Calculated properties

Q: What does HSE06 give for aluminum fluoride oxide (space group Pnma)?
A: The theoretical least direct gap is 7.70 eV, the density is 3.30 g/cm³ and the energy above competing phases is 33 meV/atom.